First-principles data

Ta3Se in #133 | r2SCAN+rVV10 | density ρ: 15.17 g cm⁻³ | E_compound − E_competing phases: 224 meV per atom | E_coh per atom: 7.12 eV atom⁻¹ | total DOS at the Fermi energy: 0.47 per eV per atom
Hg2Mo3I8 in #2 | vdW-DF3-opt2 | density ρ: 6.43 g cm⁻³ | E_compound − E_competing phases: 15 meV per atom
Ni16GaSi31 in #217 | DFT (r2SCAN) | density ρ: 5.00 g cm⁻³ | E_compound − E_competing phases: -3 meV per atom | E_coh per atom: 4.98 eV atom⁻¹ | total DOS at the Fermi energy: 0.25 per eV per atom
SiS2 in C2/c | DFT (r2SCAN) | density ρ: 1.81 g cm⁻³ | E_compound − E_competing phases: 35 meV per atom | E_coh per atom: 4.25 eV atom⁻¹ [experiment: SiS2 (Ibam): cohesive energy = 4.21 eV per atom (heats of formation); SiS2 (orthorhombic, Ibam): density = 2.04 g/cm³]
K2TeO3 in P-3 | r2SCAN+rVV10 | density ρ: 3.60 g cm⁻³ | E_compound − E_competing phases: 7 meV per atom | E_coh per atom: 3.82 eV atom⁻¹
La2NS in #227 | DFT (r2SCAN) | density ρ: 6.15 g cm⁻³ | E_compound − E_competing phases: 10 meV per atom | E_coh per atom: 5.89 eV atom⁻¹ | total DOS at the Fermi energy: 0.32 per eV per atom
NiPt3Al4 in #146 | DFT (r2SCAN) | density ρ: 11.17 g cm⁻³ | E_compound − E_competing phases: 12 meV per atom | E_coh per atom: 5.50 eV atom⁻¹ | total DOS at the Fermi energy: 0.17 per eV per atom
CaMoS4 in #12 | vdW-DF3-opt2 | density ρ: 2.81 g cm⁻³ | E_compound − E_competing phases: 276 meV per atom
Pr2NiSn6 in #65 | DFT (r2SCAN) | density ρ: 7.52 g cm⁻³ | E_compound − E_competing phases: 9 meV per atom | total DOS at the Fermi energy: 0.39 per eV per atom
ZnSiSe2 in #62 | r2SCAN+rVV10 | density ρ: 4.47 g cm⁻³ | E_compound − E_competing phases: 115 meV per atom | E_coh per atom: 3.46 eV atom⁻¹
Sr2IrSi in R3m | r2SCAN+rVV10 | density ρ: 5.30 g cm⁻³ | E_compound − E_competing phases: 17 meV per atom | E_coh per atom: 4.66 eV atom⁻¹ | total DOS at the Fermi energy: 0.81 per eV per atom
MgZnSiO4 in #148 | DFT (r2SCAN) | density ρ: 3.47 g cm⁻³ | E_compound − E_competing phases: 19 meV per atom | E_coh per atom: 5.40 eV atom⁻¹
Li6ZnGeSi2Te2Se8 in #5 | r2SCAN+rVV10 | density ρ: 3.92 g cm⁻³ | E_compound − E_competing phases: 33 meV per atom | E_coh per atom: 3.47 eV atom⁻¹
Cu3Ta2O8 in #2 | DFT (r2SCAN) | density ρ: 7.53 g cm⁻³ | E_compound − E_competing phases: 39 meV per atom | E_coh per atom: 5.85 eV atom⁻¹
Na2Fe3O6 in P-1 | r2SCAN+U+rVV10 | density ρ: 4.11 g cm⁻³
Ni7OsO8 in #42 | r2SCAN+U | density ρ: 8.02 g cm⁻³ | total DOS at the Fermi energy: 0.154 per eV per atom
Sb4Te in #164 | r2SCAN+D4 | density ρ: 6.48 g cm⁻³ | E_compound − E_competing phases: 5 meV per atom | total DOS at the Fermi energy: 0.05 per eV per atom
MgB2O4 in #148 | DFT (r2SCAN) | density ρ: 3.12 g cm⁻³ | E_coh per atom: 6.30 eV atom⁻¹
Ga7As3O18 in #2 | r2SCAN+rVV10 | density ρ: 5.99 g cm⁻³ | E_compound − E_competing phases: 40 meV per atom | E_coh per atom: 4.74 eV atom⁻¹
Rb2Co3Ga13 in #51 | DFT (r2SCAN) | density ρ: 6.14 g cm⁻³ | E_compound − E_competing phases: 49 meV per atom | E_coh per atom: 3.08 eV atom⁻¹ | total DOS at the Fermi energy: 0.28 per eV per atom
Na2SrMg(PO4)2 in #15 | DFT (r2SCAN) | density ρ: 3.57 g cm⁻³ | E_compound − E_competing phases: -25 meV per atom | E_coh per atom: 5.32 eV atom⁻¹
SrCaNi3 in #164 | r2SCAN+rVV10 | density ρ: 4.34 g cm⁻³ | E_compound − E_competing phases: 43 meV per atom | E_coh per atom: 3.82 eV atom⁻¹ | total DOS at the Fermi energy: 0.68 per eV per atom
L21 Ni2MnGa | DFT (r2SCAN) | density ρ: 8.37 g cm⁻³ | E_compound − E_competing phases: 11 meV per atom | E_coh per atom: 4.22 eV atom⁻¹ | total DOS at the Fermi energy: 0.81 per eV per atom [experiment: density = 8.09 g/cm³ (L21, powder, X-ray density from cell 5.835 A, X-ray diffraction)]
Ca2MnO3 in #164 | DFT (r2SCAN) | density ρ: 3.99 g cm⁻³ | E_compound − E_competing phases: 37 meV per atom | E_coh per atom: 5.40 eV atom⁻¹